Computed values

adsorbate-free Ir(111), surface Ir atom (bonded to 9 Ir, and to Cr of the adsorbate; level with the adsorbate-free surface's top heavy atom; one of 2 alike) beside reacted Cr(CO)6 (split into C4CrO4 (on Ir) and 2 × CO (on Ir)), coverage 0.98 per nm² by r2SCAN on r2SCAN+rVV10 geometries (remark: other products may be lower) => ground-state QTAIM charge of Ir -0.10 e, Bader charge on Ir in the core-hole state, including the charge of the hole -0.25 e, full span of initial-state Ir 4f7/2 XPS shifts within the set of like atoms (highest − lowest) 0.07 eV